compound	system	method	remark	density of atomic contacts across the interface between film-side Zr and electrode-side Ru [per nm²]	min. contact length (film Zr to electrode Ru) [Å]	mean contact distance d(Zr_film–Ru_electrode) [Å]
zero-bias MIM junction of FE ZrO2(111) (Pca2_1) with Ru(0001) on both sides	6 cation planes thick, hcp Ru strained to fit the film, abrupt single-domain model, polarization counted from cubic fluorite, with 1/2 O added and 1/2 H added for each outermost cation at its top interface, polarized toward the top interface, at the interface that the polarization points toward	r²SCAN+rVV10	not checked against measurements; the film reconstructed here	28.4	3.09	3.52